Calculated properties

| Crystal | System | Theory | Remark | Stable charge across the gap of amorphous InGaZnO4 [e] |
|---|---|---|---|---|
| V_O + S near the interface of a-SiO$_{2}$ on a-InGaZnO$_{4}$ (model 2) | z = 5.7 Å into amorphous SiO$_{2}$, with z = 0 at interface 1 | TASK | one site in one model; shallow levels aren't counted | 0.00 |
| an O vacancy near the interface of amorphous Al2O3 on amorphous InGaZnO4 | 2.0 Å into the amorphous Al2O3 from interface 1, at a site bonded to 2 Al + 1 In | r²SCAN | one site in one model; shallow levels aren't counted; a lower structure may be missing | 2 |
| H_i point defect near the interface of a-HfO$_{2}$ on a-InGaZnO$_{4}$ | on the a-InGaZnO$_{4}$ side, 1.9 Å from interface 1, bonds to O: 1 at charge +1, 1 at charge -1 | TASK | one site in one model; shallow levels aren't counted; its depth differs with its charge | 1 |